First-principles data

At the r2SCAN+D3(BJ) level, the neutral phosphorus self-interstitial in Al2In4NP5 in Pm, #6 (24-atom cell) shows a calculated widest gap near the Fermi level of 0.273 eV and a calculated gap between filled and empty levels of 0.273 eV.

According to r2SCAN+D3(BJ)-ATM, NbTaCSe2 in Cm, #8 has a volume of 18 Å³/atom.

According to MACE-MPA-0 (machine-learned potential), SnV2(1 0 0) in I4/mmm, #139 (6.5 Å film) has a surface energy of 1.7 J/m2.

At the r²SCAN level, Pt6Ni5Zn in Immm shows a magnetic moment of 0.5 μB/atom.

At the r²SCAN level, Hg2Zn3Se5 in Cm shows a lattice constant a of 13.77 Å, a lattice constant b of 4.127 Å and a lattice constant c of 10.17 Å.

According to BEEF-vdW, MoKCs2F6 in Fm-3m, #225 has a largest spin moment on one atom of 2.558 μB.

At the HSE06 level, the (100) surface of CsRbBi2S4 in C2 (11.8 Å film) shows an ionization potential of 5.4 eV.

At the r²SCAN level, Cd3Mg2S3Te2 in R3m, #160 shows a hole mass (harmonic mean over directions) of 0.366 m_e.

At the PBEsol level, PrPd2Si2 in I4/mmm (remark: not the ground state) shows a density of states within about 0.2 eV of the Fermi level of 3.003 states/eV per atom, a spin polarisation near the Fermi level of 79.60 % and a largest spin moment on one atom of 1.844 μB.

At the LDA level, Sn5BaTe6(0 1 0) in C2/m, #12 (20.4 Å film) shows an electron affinity of 4.6 eV.

At the PBEsol level, the (11-20) surface of PtNi2Cu3 in P-6m2 (3.9 Å film) shows a magnetic moment of 0.2 μB/atom.

According to r²SCAN, boron on the germanium site in thortveitite-type In2Ge2O7 (1 in 6) has a net spin moment of the cell of 1 μB and a largest spin moment on one atom of 0.401 μB.

At the r2SCAN+rVV10 level, Co2TiZr2Si3 in Cmc21, #36 shows a calculated band gap of 0.0 eV.

At the r²SCAN level, Cd2SeTe in P-4m2, #115 shows a lattice constant a of 4.497 Å and a lattice constant c of 6.327 Å.

According to PBEsol, Ag substituting for Y in YB4 in P4/mbm (1 in 8) has a substitution energy of 5.0 eV.

At the r²SCAN level, the (0001) surface of SiGe in P-6m2 (6.4 Å film, hydrogen-capped) shows an electron affinity of 3.4 eV.